Calculated properties

| Crystal | System | Method | Remark | log10 θeq of the intact molecule at 250 °C, neglecting reactions |
|---|---|---|---|---|
| bare Ru(0001) surface | tetrakis(dimethylamido)hafnium adsorbed on a full inhibitor layer of thiophene (bound by thiophene → C4H4S*; 2.5 per nm²), less one molecule per cell,, in-plane cell area 1.57 nm², pressure of the gas 10 Pa | transition-state theory on r²SCAN+rVV10 | not checked against measurements; with estimated vibrations | -2.6 |
| bare W(110) surface | triethylaluminium adsorbed on a full inhibitor layer of aniline (bound by aniline → C6H6N* + ½ H2; 2.0 per nm²), less one molecule per cell,, in-plane cell area 1.48 nm², pressure of the gas 10 Pa | transition-state theory on r²SCAN+rVV10 | not checked against measurements; with estimated vibrations | 0.0 |
| amorphous Si₃N₄ with 4.3 NH₂ and 4.3 NH per 100 Å² of surface | tetrakis(tert-butoxo)hafnium adsorbed on a full inhibitor layer of acetylacetone (enol) (bound by Hacac + NH2* → C5H7O2* + NH3; 3.4 per nm²), less one molecule per cell,, in-plane cell area 1.16 nm², pressure of the gas 10 Pa | transition-state theory on r²SCAN+rVV10 | not checked against measurements; crowded by its periodic images; one patch of a glass that a learned potential made; the slab has a lower form; with estimated vibrations | -6.1 |
| bare Pt(111) surface | HfCl4 adsorbed on a full inhibitor layer of 3-hexyne (bound by hexyne → C6H9* + ½ H2; 3.0 per nm²), in-plane cell area 1.67 nm², pressure of the gas 10 Pa | transition-state theory on r²SCAN+rVV10 | not checked against measurements; with estimated vibrations | -8.5 |